Calculated properties

Q: What does r²SCAN+rVV10 give for Ba7B30 in P4/mmm?
A: The volume is 13 Å³/atom.